DFT results

1. bare Ru(0001) vs. amorphous Si3N4 (4.3 nm⁻² NH2, 4.3 nm⁻² NH), initial uptake of tricarbonyl(2,3-dimethylbutadiene)ruthenium after the inhibitor acetic acid (100 Pa; a layer with a one-molecule gap in each cell wherever it stays), P_prec = 10 Pa: transition-state theory on rev-vdW-DF2//r²SCAN+rVV10 (no better than guessing on published processes) (remark: this method missed its lab check on sticking probabilities; first steps on ideal surfaces, not a film's selectivity; one patch of a glass that a learned potential made; the slab has a lower form; this approach missed its lab check on selectivity; uptake on Ru(0001) is rough; uptake on Si3N4 is rough) log10 of the uptake rate ratio of Ru(0001) to Si3N4 at 150 °C -8.4, log10 of the uptake rate ratio of Ru(0001) to Si3N4 at 250 °C -6.7, log10 of the uptake rate ratio of Ru(0001) to Si3N4 at 350 °C -5.3